Calculated properties

According to binary-encounter-Bethe (BEB) theory on G0W0 levels//ωB97X-D3(BJ), gaseous TiCl3(NSi2H6) (name: trichloro(disilylamido)titanium) (remark: not checked against measurements) has an electron collisional ionisation rate coefficient in a Maxwellian plasma with kT_e = 2 eV of 4.1e-16 m³/s, an electron collisional ionisation rate coefficient in a Maxwellian plasma with kT_e = 3 eV of 4.2e-15 m³/s, an electron collisional ionisation rate coefficient in a Maxwellian plasma with kT_e = 5 eV of 3.1e-14 m³/s and an electron collisional ionisation rate coefficient in a Maxwellian plasma with kT_e = 10 eV of 1.7e-13 m³/s.

According to LAK on r2SCAN geometries, an O atom (bonded to 2 In and 2 Ga; to 1 In and 2 Ga without the defect; 2.59 Å from the defect) at interstitial H (charge -1; as H on metal; nearest metals Ga at 1.6 Å, In at 2.0 Å, Ga at 2.7 Å, In at 2.7 Å and Ga at 3.3 Å) in amorphous In-Ga-O with In:Ga = 1:1 (remark: such values missed their lab check; a learned potential made the glass; usually not the lowest form at this charge) has a ¹⁷O quadrupolar coupling constant C_Q of -1.93 MHz.

At the rev-vdW-DF2 level, AlH(CH3)Cl(ads) → Al(CH3)Cl(ads) + H(ads) on Al/Cu-terminated θ-CuAl2(101) (remark: this method missed its lab check) shows an energy barrier for the surface reaction from the adsorbed initial state of 0.22 eV and a TS energy vs. gas-phase reactant of -1.25 eV.

According to r2SCAN+rVV10, Hf0.75Zr0.25O2:Si (Pca2₁, Si on 3.12% of cation sites) (fully relaxed (zero stress), one Hf23Zr8SiO64 SQS realization, single ferroelectric domain, Voigt axes 1 ∥ long lattice vector and 3 ∥ P counted from fluorite) (remark: not checked against measurements) has an elastic constant C44 of 83 GPa, an elastic constant C55 of 79 GPa and an elastic constant C66 of 113 GPa.